{"compound": "Ca3Fe2O5Cl2", "space_group": "Imm2", "method": "r²SCAN+U", "ΔEf [eV per atom]": -2.50}
{"compound": "tetragonal Lu2Pd2Sn", "space_group": "#127", "method": "r2SCAN meta-GGA", "ΔEf [eV per atom]": -0.94}
{"compound": "orthorhombic Y3Os8B6", "space_group": "#69", "method": "GGA-PBE", "ΔEf [eV per atom]": -0.37}
{"compound": "orthorhombic barium metasilicate (BaSiO3)", "space_group": "#57", "method": "r²SCAN+rVV10", "ΔEf [eV per atom]": -3.24, "experimental value": "BaSiO3 (P212121): formation enthalpy = -1623.6 kJ/mol (298 K)"}